First-principles data

formula  case  theory  remark  result
a-InGaZnO₄ at a low density of 5.53 g/cm³  In atom (with a share of the trapped electrons; neighbours O at 2.13, 2.19, 2.20 and 2.31 Å; nearest metal Zn at 2.52 Å; 3.7 Å from the defect) at an O vacancy holding one H (charge -1; as H on metal; the missing O was bonded to 1 In, 2 Ga and 1 Zn; nearest metals Ga at 1.8 Å, In at 2.5 Å, Ga at 2.5 Å, Zn at 2.7 Å and Zn at 2.9 Å)  r2SCAN meta-GGA  not checked against measurements; a learned potential made the glass; it may ionize in a larger cell; metals trap two of the electrons, and in HSE06 such forms are almost never as stable as charge +1; includes a lasting rearrangement of the glass; without the cell's charged background, about 0.2 eV higher per unit of positive charge; with the core hole its sign may differ  initial-state In 1s binding-energy shift (relative to its element's mean in the defect-free film) -0.56 eV; initial-state In 1s binding-energy shift (relative to the same atom without the defect) -0.42 eV
gaseous IrH(CO)  name: carbonylhydridoiridium  ωB97M-V//ωB97X-D3(BJ)  -  change in the cation's energy on relaxing from the neutral's geometry -0.12 eV; change in the anion's energy on relaxing from the neutral's geometry -0.95 eV
first intermediate in the aqueous cleavage of the Si-N bond of Si(OH)3-NH2 (a cluster model of silicon nitride) by water  4 further explicit waters, in pure water, associative path; at this point: adduct  B3LYP-D4/C-PCM  -  Si-N distance (bond to the leaving group) 1.940 Å
amorphous gallium zinc oxide with an atomic Ga:Zn ratio of 5:1  O atom (bonded to 3 Ga; 3.84 Å from the defect) at an O vacancy (charge 0; the missing O was bonded to 2 Ga and 2 Zn; nearest metals Ga at 1.5 Å, Ga at 1.7 Å, Zn at 2.5 Å, Zn at 2.6 Å and Ga at 3.3 Å)  r2SCAN meta-GGA  not checked against measurements; a learned potential made the glass; with the core hole its sign may differ  initial-state O 1s binding-energy shift (relative to its element's mean in the defect-free film) 0.04 eV; initial-state O 1s binding-energy shift (relative to the same atom without the defect) -0.11 eV